First-principles data

With RPA@r2SCAN, we obtain for SnZn₂GeN₄ in I4̄ a ΔE_f of -0.20 eV per atom.
Calculations on CuRu₃Si₂ in P4/mmm with hybrid DFT (HSE06) (remark: doubtful: it includes the strain energy of another functional's geometry) yield a ΔE_f of -0.46 eV per atom.
Calculations on Ti2MoAlC2 in P63mc with rev-vdW-DF2 yield a ΔE_f of -0.70 eV per atom.
With r2SCAN+SOC, we obtain for MoTi₂Si in Ama2 a ΔE_f of -0.50 eV per atom.
Calculations on CaBaTi2O6 in Amm2 with DFT-LDA yield a ΔE_f of -3.47 eV per atom.
With DFT (r2SCAN), we obtain for AlGa₂Y₄ in R3̄m a ΔE_f of -0.47 eV per atom.
With r2SCAN+SOC, we obtain for PdCa₂Ge in Amm2 a ΔE_f of -0.71 eV per atom.
As measured, HgS (F-43m) has a formation enthalpy of -53.6 kJ/mol (metacinnabar, 298.15 K). Calculations on beta-mercury sulfide with HSE06+D3(BJ) (remark: doubtful: it includes the strain energy of another functional's geometry) yield a ΔE_f of -0.29 eV per atom.
With DFT (PBEsol), we obtain for Tl2MoO2S2 in C2/c a ΔE_f of -1.00 eV per atom.
Calculations on WMoIrRh in Pmmm with PET-OMat-S (machine-learned potential) yield a ΔE_f of -0.25 eV per atom.
Calculations on In₃SeS in P2/m with SevenNet-0 (machine-learned potential) yield a ΔE_f of -0.40 eV per atom.
Calculations on Cu₃Au₂Ba in P6/mmm with hybrid DFT (HSE06) yield a ΔE_f of -0.25 eV per atom.
Calculations on VWIrCu in Pmmm with MS0 yield a ΔE_f of -0.15 eV per atom.
Calculations on Al₃Zn₂ in R3̄m with r2SCAN-L (remark: doubtful: it includes the strain energy of another functional's geometry) yield a ΔE_f of 0.03 eV per atom.
Calculations on Fr2PbCl4 in I4/mmm with DFT (r2SCAN) yield a ΔE_f of -1.88 eV per atom.
With r2SCAN+rVV10, we obtain for ZnNiLa₂Si₂ in Pmm2 a ΔE_f of -0.73 eV per atom.